Computed values

Q: What does PBEsol+D3(BJ) give for trigonal InAl5As3P3 (P3m1, No. 156) (under an applied pressure of 1.5 GPa)?
A: The V/N is 21.5 Å³ per atom.